Calculated properties

[HISS] Si dangling bond (backed by two Si and one O) with added S near the interface of SiO2 on Si0.75Ge0.25(001) strained to Si, in the Si₀.₇₅Ge₀.₂₅, 0.8 Å away from interface 2 (remark: one site in one model; a metastable level in HSE06; a lower structure may be missing; the passivant also bonds to other atoms; the same calculation in HSE06 missed its lab check): ε(+1/0) − E_VBM, Si₀.₇₅Ge₀.₂₅ = 0.61 eV, ε(0/-1) − E_VBM, Si₀.₇₅Ge₀.₂₅ = 0.57 eV
[DD-r²SCAN] Si2N2O (space group Cmc21), N on O's site next to interstitial H, in its lowest form at each charge (remark: not checked against measurements): algebraically smallest eigenvalue of Pij, the elastic dipole tensor, in the 0 charge state (positive if the crystal expands) = -1.7 eV, intermediate eigenvalue of the elastic dipole tensor in charge state 0 (positive for lattice expansion) = 0.6 eV, largest principal value of the elastic dipole tensor in charge state 0 (positive for lattice expansion) = 3.9 eV
[optB88-vdW//rev-vdW-DF2] MoI4 adsorbed on Mo(110) precovered with 14.3 Al per nm², 1.12 nm² cell (remark: the same calculation in rev-vdW-DF2 missed its lab check on clean surfaces): adsorption energy, with more negative values meaning stronger binding = -4.35 eV
[hybrid DFT (HSE06)] α-Si₃N₄, Mg-for-Si substitution, 6c site, 4-fold coordinated by nitrogen, average site–N distance 1.73 Å: distance between Mg and its nearest neighbor N in the 0 charge state = 1.88 Å, Mg off-site displacement, q = 0 = 0.14 Å
[PBEsol at r²SCAN's lattice] wurtzite GaN (space group P63mc), S on N's site next to Zn on Ga's site, charge 0, Cs symmetry, local vibrational mode: the highest of 3, mainly a stretch of Ga-S, in a phonon gap (remark: its lab check passed, but had no case like this): ω_harm = 403 cm-1
[r²SCAN+rVV10//rev-vdW-DF2] an adlayer of atomic Si on Al/Cu-terminated η2-CuAl(001) (axes b < c < a), 1.23 nm² cell (remark: not checked against measurements; lies above a mixture of thinner and denser layers in rev-vdW-DF2): mean energy of formation per adsorbate from SiH₄(g) and H₂(g) at 8.1 per nm² = 0.02 eV
[rev-vdW-DF2] Si(100)-(2×1), with one H on each dimer atom, band of the umbrella of CH3 bonded to C (4 modes per cell) at the reacting site after the step Si-H* + Ir(acac)3 → Si-Ir(acac)2* + Hacac, 1.2 nm² cell (remark: not checked against measurements; the product may have lower forms): IIR per cell (E ⊥ surface) = 1.2 km/mol
[harmonic transition-state theory on optB88-vdW//rev-vdW-DF2] reaction Ru(PhEt)(chd)* + O* → Ru(chd)* + cyclo[C(CH2CH3)CH(O)CHCHCHCH]* on Ru(10-11), PhEt: ethylbenzene, chd: 1,3-cyclohexadiene (remark: the same calculation in rev-vdW-DF2 missed its lab check on barriers; an adsorbate's ring lies on the surface, and has nearly left its metal; a lower path, on which other bonds change too, may exist; only an estimate, as no saddle converged): log₁₀(k_−1/s⁻¹), reverse step, per site with θ = 1 for each reacting adsorbate, T = 300 °C = -14.6
[r²SCAN+rVV10//rev-vdW-DF2] dissociation step Mo(NH₂)(PF₃)(ad) → Mo(PF₃)(ad) + NH₂(ad) on β-Mo₂N(001) with mixed Mo/N termination (remark: this method puts whole depositions too far uphill): reaction energy for separately adsorbed reactants and products = 0.63 eV
[HSE06 on r²SCAN geometries] indium zinc oxide (amorphous, 1 In per 2 Zn), O atom (bonded to 2 In and 3 Zn; 3.73 Å from the defect) at two interstitial H from a split H2 (charge 0; as one H on metal and a hydroxyl; the metals nearest to either H are Zn at 1.6 Å, Zn at 2.4 Å, Zn at 2.4 Å, Zn at 2.5 Å and In at 2.6 Å) (remark: such values missed their lab check; a learned potential made the glass): C_Q(¹⁷O) = -1.95 MHz
[rev-vdW-DF2//r²SCAN+rVV10] clean Ti(0001), reaction N2H4 → NH2* + NH2* (dissociative adsorption), in-plane supercell area 1.19 nm² (remark: not checked against measurements; its electronic state is in doubt; r2SCAN+rVV10's magnetism here may be an artefact): energy of adsorption before reaction, with negative values for bound states = -1.64 eV, E_rxn (product vs. separated reactants) = -5.38 eV
[PBEsol on HSE06 geometries] wurtzite AlN (space group P63mc), Si on Al's site next to interstitial N, charge -1, spin 1/2, about C1 symmetry, nucleus: N with 1 N at 1.47 Å, 1 Si at 1.71 Å and 3 Al at 2.00 to 2.22 Å, part of the defect, 1.71 Å from the atom with the most spin (remark: this charge is never the stable one): isotropic part of the nitrogen-14 hyperfine tensor = -0.06 MHz, dipolar hyperfine coupling T of ¹⁴N (A∥ = A_iso + 2T) = 0.12 MHz, CQ(¹⁴N) = 5.18 MHz, N↑ − N↓ in the atom's Voronoi cell = -0.001 electrons